{"compound": "clean m-HfO2(-111)", "system": "reaction SiH3* → SiH2* + H* (further dissociation; following SiH3(NiPr2) → SiH3* + NiPr2*; the grafted Si is bonded to one O of the surface), 1.31 nm² cell", "method": "r2SCAN+rVV10", "TS bond length of the new H-Hf bond [Å]": 1.93, "TS bond length of the new Si-O bond [Å]": 1.70, "TS bond length of the scissile Si-H bond [Å]": 2.29, "saddle-point imaginary-mode frequency (lower bound) [cm^-1]": 278}